Computed values

WGe (P-6m2, hexagonal) / PBE / density of states within about 0.2 eV of the Fermi level 0.308 states/eV per atom / mean Fermi velocity 4.761 10⁵ m/s
PtVTe4 (P2/m, monoclinic), ε_[001] = +1.5%, uniaxial / PBE / density of states within about 0.2 eV of the Fermi level 0.561 states/eV per atom / spin polarisation near the Fermi level 43.69 % / largest spin moment on one atom 1.546 μB
ZnPbTe2 (R-3m, rhombohedral) / PBEsol / density of states within about 0.2 eV of the Fermi level 0.213 states/eV per atom / mean Fermi velocity 6.192 10⁵ m/s
CoNiB (Ima2), +1.6% biaxial strain in the (001) plane / PBEsol / density of states within about 0.2 eV of the Fermi level 1.040 states/eV per atom / spin polarisation near the Fermi level -32.27 % / largest spin moment on one atom 0.332 μB / energy relative to the unstrained cell 5.742 meV/atom / mean in-plane stress, positive in tension 6.641 GPa
TiWO4 (Cmmm, orthorhombic), biaxially strained by -2% in the (010) plane / r²SCAN / density of states within about 0.2 eV of the Fermi level 0.561 states/eV per atom
TiZrHf2N4 (P2/m, monoclinic), biaxially strained by -2% in the (001) plane / PBEsol / density of states within about 0.2 eV of the Fermi level 0.355 states/eV per atom / energy relative to the unstrained cell 13.82 meV/atom / mean in-plane stress, positive in tension -9.944 GPa
Ru5Nb2Ta2Ti (P4/mmm, tetragonal), biaxially strained by -1.5% in the (001) plane / PBE / density of states within about 0.2 eV of the Fermi level 0.881 states/eV per atom / energy relative to the unstrained cell 8.283 meV/atom / mean in-plane stress, positive in tension -5.435 GPa
Ta3VSi4 (Pmm2, orthorhombic), in the HfTa3Si4 lattice / PBE / density of states within about 0.2 eV of the Fermi level 0.463 states/eV per atom
simple cubic tin / LDA+SOC (remark: doubtful) / density of states within about 0.2 eV of the Fermi level 0.555 states/eV per atom / mean Fermi velocity 13.31 10⁵ m/s
NbHfO4 (P-4m2, tetragonal), ε_[100] = +0.75%, uniaxial / BLYP / density of states within about 0.2 eV of the Fermi level 0.685 states/eV per atom / energy relative to the unstrained cell 0.450 meV/atom / uniaxial stress, positive in tension 1.676 GPa
Co3PbC (Pm-3m) / PBE / density of states within about 0.2 eV of the Fermi level 0.772 states/eV per atom / spin polarisation near the Fermi level -22.24 % / shear modulus (Hill average) 75.21 GPa / Young's modulus (Hill average) 198.2 GPa / elastic constant C11 301.6 GPa / elastic constant C12 121.0 GPa
AgAu2Sb (P-6m2, hexagonal) / PBE+D3(BJ) / density of states within about 0.2 eV of the Fermi level 0.452 states/eV per atom / mean Fermi velocity 8.180 10⁵ m/s
SnAgAu2 (P-6m2, hexagonal) / PBE / density of states within about 0.2 eV of the Fermi level 0.493 states/eV per atom
rock-salt hafnium monoboride / LDA / density of states within about 0.2 eV of the Fermi level 0.529 states/eV per atom / mean Fermi velocity 6.950 10⁵ m/s
NbHf3 (Pmm2, orthorhombic) / PBEsol / density of states within about 0.2 eV of the Fermi level 0.937 states/eV per atom / mean Fermi velocity 3.487 10⁵ m/s
Ta2Mo2Se3Te5, freestanding sheet / LDA / density of states within about 0.2 eV of the Fermi level 0.426 states/eV per atom
TiN (titanium nitride) / PBE / density of states within about 0.2 eV of the Fermi level 0.407 states/eV per atom / mean Fermi velocity 7.265 10⁵ m/s
MnNbSe4 (P-6m2) / LDA / density of states within about 0.2 eV of the Fermi level 0.848 states/eV per atom / spin polarisation near the Fermi level 22.41 % / largest spin moment on one atom 1.430 μB
VTaS5 (Pm, monoclinic) / PBEsol / density of states within about 0.2 eV of the Fermi level 0.642 states/eV per atom / spin polarisation near the Fermi level 18.60 % / largest spin moment on one atom 0.208 μB
ordered Zr0.5Ti0.5N (P4/mmm, tetragonal), ε_[001] = +0.5%, uniaxial / r²SCAN / density of states within about 0.2 eV of the Fermi level 0.416 states/eV per atom
CuAl (P-1, triclinic), ε_[001] = +2%, uniaxial / LDA / density of states within about 0.2 eV of the Fermi level 0.221 states/eV per atom
ZrCoP2 (P4/nmm, tetragonal), ε_[001] = +3%, uniaxial / PBE / density of states within about 0.2 eV of the Fermi level 0.597 states/eV per atom / energy relative to the unstrained cell 8.140 meV/atom / uniaxial stress, positive in tension 6.128 GPa
CaZn2Si2 (P4/nmm) / PBE / density of states within about 0.2 eV of the Fermi level 0.210 states/eV per atom
Ta3NbC4 (C2/m), +1% uniaxial strain along [001] / PBE / density of states within about 0.2 eV of the Fermi level 0.340 states/eV per atom / energy relative to the unstrained cell 1.616 meV/atom / uniaxial stress, positive in tension 4.678 GPa